Computed values

compound  case  method  remark  correlation energy U [eV]
a-InGaZnO$_{4}$:O_i  at a site where it rests at charge 0 as a peroxide ion, with O bonded to In at 2.12 Å, In at 2.16 Å, and O bonded to In at 2.11 Å  HISS  a learned potential made the glass; not checked against measurements, and a related check on crystals missed; a single hole may be bound too weakly; one site in one model  -0.70